Computed values

Formula; Space group; System; Functional; Result
Pd8CdAu7Bi2; Cm; -; DFT (r2SCAN); "density of states within about 0.4 eV of the Fermi level 0.378 states/eV per atom; energy of mixing from Pd4Au4Bi and Pd4Cd4Bi in the I4/mmm structure -16.78 meV/atom"
Ni4GeSi3; Cmc21; Al substitutional on Si (next to 6 Ni and 2 Si), 16.7% Al; DFT (PBEsol); density of states within about 0.4 eV of the Fermi level 0.270 states/eV per atom
FeBi2O6; P42/mnm; As substitutional on Bi, 1 in 8; hybrid DFT (HSE06); "density of states within about 0.4 eV of the Fermi level 0.066 states/eV per atom; spin polarisation near the Fermi level -29.96 %; net spin moment of the cell 16.86 μB; largest spin moment on one atom 4.094 μB"
ZrTaSn2Se8; P2/m; -; OFR2; density of states within about 0.4 eV of the Fermi level 0.257 states/eV per atom